DFT results

According to optB86b-vdW, neutral Ge_Si (next to 1 Ge and 3 Si) in GeSi3 (Pmm2) (periodic cell with 32 atoms) has a calculated HOMO-LUMO gap of 0.196 eV. According to HSE06 hybrid DFT, neutral V_Cl (next to 1 Cd and 2 Mg) in a sheet of MgCd2Cl6 (periodic cell with 27 atoms) (remark: doubtful) has an electron affinity χ of 4.10 eV. According to DFT (PBEsol), L21 TiPd2In (remark: without LO-TO splitting) has a highest-frequency Γ mode without LO–TO splitting of 186 cm⁻¹. At the DFT (PBEsol) level, In3Ga2P2Sb3 (R3m) shows a bulk modulus of 52 GPa. At the MACE-MPA-0 (machine-learned potential) level, the CdS(1 1 0) surface (P4_2/mnm) (film thickness 12.5 Å) shows a specific surface energy of 0.90 J/m². At the r2SCAN+rVV10 level, a nanosheet of Cu2SnCl6 (R-3) (2L) shows a CBM effective mass of 0.45 m₀. According to HSE06 hybrid DFT, the La2YNi(1 1 0) surface (P4mm) (film thickness 7.4 Å) has a density of states N(E) averaged over approximately EF ± 0.2 eV of 0.952 states/eV per atom. At the DFT (PBEsol) level, the Sr3Cd2P4(0 1 0) surface (C2/m) (film thickness 4.3 Å) shows an electron affinity χ of 2.67 eV.